According to ωB97M-V/SMD//B3LYP-D4 with 12 explicit outer waters and a learned potential's vibrations, the aqueous conversion of [Cu(C4H4O6)(H2O)3] (octahedral, doublet, ligand bound by 1 alcohol OH and 2 carboxyl O, protonated at alcohol O and coordinated alcohol O) to [Cu(C4H4O6)(H2O)5] (octahedral, doublet, ligand bound by 1 carboxyl O, protonated at alcohol O ×2) (balanced by liquid water; ligand, in any protonation state: L-tartrate) (remark: not checked against measurements; unsure by about 10 kJ/mol) has a standard Gibbs energy change (ΔG°, 25 °C) of 22.0 kJ/mol.

According to LDA on r2SCAN+rVV10 geometries, bulk tetragonal (P42/nmc) HfO2 (clamped to the polar phase's lattice in its (100) plane, pseudocubic indices, fourfold axis in the plane along the polar phase's long axis) (remark: not checked against measurements) has an energy relative to the polar phase at that lattice of 81 meV per formula unit.

At the PBEsol ΔSCF on r2SCAN+rVV10 geometries level, a Hf atom (in ClH2HfO2; bonded to 2 O and Cl, and to 2 O of the surface) of the adsorbed product of the step O-HfCl2(OH)* + H2O → O-HfCl(OH)2* + HCl (earlier: HfCl4 binds at O-H and loses Cl as HCl, then H2O replaces the grafted group's Cl with OH, releasing HCl) on SiO₂(101) (α-cristobalite, single SiOH: 4.9 nm⁻²) (adsorbed at an areal density of 0.61/nm²) (remark: its lab check passed, but had no case like this; its calibration, in a metal, may not carry over; the product may have lower forms; less sure for a transition metal in a compound) shows a Hf 4f7/2 core-level binding energy (CLBE, from the surface's pre-adsorption vacuum level, aligned to one measured peak) of 22.75 eV.

At the r2SCAN meta-GGA level, F at an interstitial site in amorphous In-Zn oxide (In:Zn = 1:2 at. ratio) (at a site where it rests at charge -1 as a fluoride ion, with F bonded to Zn at 2.19 Å, In at 2.29 Å, Zn at 2.37 Å, In at 2.50 Å, In at 2.56 Å, Fermi level at the conduction band minimum, against ½F2) (remark: a learned potential made the glass; not checked against measurements; one site in one model) shows an E_f (q = -1) of -2.97 eV.

According to PBE0-D3(BJ) on r2SCAN+rVV10 geometries, the reaction Si-N + NH3 → Si-NH2 + H-N of one molecule with one Si-N bond in amorphous Si3N4 (at one 1.84 Å bond picked as typical, with the attacked Si bonded to 4 N, and the leaving N to 3 Si at angles of 102° and 118° to the bond) (remark: barely checked against measurements; a learned potential made the glass; other bonds change too; probably about 0.2 eV too low, to judge by coupled cluster on molecules; the highest of 2 saddles; a higher saddle may lie on the way) has an energy of the activated complex relative to the free gas and the bare glass of 2.04 eV.

At the optB88-vdW//rev-vdW-DF2 level, the reaction Ti(N(CH3)2)* → Ti(CH3NCH2)* + H* on Si/Ti-terminated C54-TiSi2(131) (axes a < b < c) (remark: the same calculation in rev-vdW-DF2 missed its lab check; the barrier may be too low, as DFT didn't follow the whole path) shows an Ea from the adsorbed reactant of 0.64 eV.

At the r2SCAN + a Boltzmann size-effect model level, B19 WIr (monocrystalline with (101) top facet, current flow along [010], zero surface specularity) (remark: not checked against measurements; its bulk resistivity comes from a calculation that missed its lab check) shows a ρ(295 K) of a square wire, w = h = 5 nm of 21.3 micro-ohm cm, a ρ(295 K) of a square wire, w = h = 10 nm of 17.0 micro-ohm cm and a ρ(295 K) of a square wire, w = h = 20 nm of 14.4 micro-ohm cm.

According to ωB97M-V/SMD//B3LYP-D4 with no outer waters, the conversion of [Hf(OH)₂(H₂O)₆]²⁺ to [Hf(C₅H₇O₂)(OH)(H₂O)₄]²⁺ in water with uptake of one C₅H₈O₂ and loss of 3 H₂O (ligand, in any protonation state: acetylacetonate) (remark: not checked against measurements, and ωB97M-V/SMD's mean absolute error on binding constants is 8.1 log units) has a log10 equilibrium constant (25 °C) of 8.5 and a ΔrG° at 25 °C of -48.6 kJ/mol.